Computed values

Compound; Symmetry; Case; Functional; Remark; Electrical resistivity in the T → 0 limit [micro-ohm cm]; Specific residual resistivity of the defects ρ0/c [μΩ cm per % of sites]
hafnium nitride (HfN); #225; randomly distributed C_N substitutional defects, 2.9 defects per 100 lattice sites, i.e. 6% of the N sublattice, static lattice, directionally averaged; r2SCAN + Kubo-Greenwood on PBEsol geometries; not checked against measurements; 2.0; 0.69